First-principles data

| compound | method | remark | result |
|---|---|---|---|
| Fm-3m NbN(100) on Pbam Ti9Se2(010) | r2SCAN+rVV10 | - | work per unit area to separate the interface into two free surfaces 2.50 J/m²; minimum distance across the interface d$_{min}$ 1.97 Å; contact potential difference -0.800 eV |
| Pnma BaCl2(101) on Pnma SnSe(100) | r2SCAN+rVV10 | - | work per unit area to separate the interface into two free surfaces 0.222 J/m²; minimum distance across the interface d$_{min}$ 3.25 Å; interface dipole barrier 0.385 eV |
| Cu (100) [Fm-3m] on top of LaS (100) [Fm-3m], lattice match 2 | r2SCAN+rVV10 | - | work per unit area to separate the interface into two free surfaces 1.66 J/m²; minimum distance across the interface d$_{min}$ 2.71 Å; contact potential difference 2.58 eV |
| Fm-3m HfC(100) on Fm-3m Pt(111) | r2SCAN+rVV10 | - | work per unit area to separate the interface into two free surfaces 3.67 J/m²; minimum distance across the interface d$_{min}$ 2.08 Å; contact potential difference -1.60 eV |
| Pd$_{3}$B (001) [Pnma] on top of ZnS (110) [F-43m] | r2SCAN+rVV10 | this method failed a lab check: work of separation | work per unit area to separate the interface into two free surfaces 1.37 J/m² |
| CdBr$_{2}$ (0001) [P6$_{3}$mc] [4H polytype] on top of PbTiO$_{3}$ (100) [P4mm] | r2SCAN+rVV10 | - | work per unit area to separate the interface into two free surfaces 0.296 J/m²; minimum distance across the interface d$_{min}$ 3.10 Å; interface dipole barrier -0.161 eV |
| F-43m AlP(110) on Fm-3m BaTe(100) | r2SCAN+rVV10 | - | work per unit area to separate the interface into two free surfaces 0.413 J/m²; minimum distance across the interface d$_{min}$ 2.76 Å; interface dipole barrier 1.23 eV |
| YN (100) [Fm-3m] on top of Lu$_{2}$O$_{3}$ (100) [Ia-3] | r2SCAN+rVV10 | - | work per unit area to separate the interface into two free surfaces 1.35 J/m²; minimum distance across the interface d$_{min}$ 2.19 Å; interface dipole barrier 0.293 eV |
| ZrC (100) [Fm-3m] on top of ZnS (110) [F-43m], lattice match 2 | r2SCAN+rVV10 | this method failed a lab check: work of separation | work per unit area to separate the interface into two free surfaces 0.801 J/m² |
| CdF$_{2}$ (110) [Fm-3m] on top of GaP (110) [F-43m] | r2SCAN+rVV10 | - | work per unit area to separate the interface into two free surfaces 1.47 J/m²; minimum distance across the interface d$_{min}$ 1.92 Å; interface dipole barrier -0.933 eV |
| CeO$_{2}$ (111) [Fm-3m] on top of Bi$_{2}$O$_{2}$Se (101) [I4/mmm] | r2SCAN+rVV10 | - | work per unit area to separate the interface into two free surfaces 0.410 J/m²; minimum distance across the interface d$_{min}$ 2.56 Å; interface dipole barrier 0.0650 eV |
| Nb (110) [Im-3m] on top of TiAl (101) [P4/mmm] | r2SCAN+rVV10 | - | work per unit area to separate the interface into two free surfaces 4.03 J/m²; minimum distance across the interface d$_{min}$ 2.55 Å; contact potential difference 0.159 eV |